Computed values

Compound	Space group	Case	Functional	Remark	Extrinsic diffusion activation energy (fixed vacancy concentration) [eV]
IrAl	Pm-3m, #221	W diffusion by exchange with a vacancy, substitutional on the Al site, paired with V_Al	RPBE on r²SCAN geometries	the same calculation in r2SCAN missed its lab check; may not be converged with the cell's size	2.96
Ru2Al3	I4/mmm, #139	Ge diffusion by exchange with a vacancy, substitutional on the Al site, paired with V_Al	PBEsol on r²SCAN geometries	the same calculation in r2SCAN missed its lab check; an upper bound	0.77
MoC	P-6m2, #187	Zn diffusion by exchange with a vacancy, substitutional on the C site, paired with V_C	r2SCAN	this method missed its lab check	1.81
Ti2AlN	P63/mmc, #194	Nb diffusion by exchange with a vacancy, substitutional on the Al site, paired with V_Al	r2SCAN	this method missed its lab check	0.93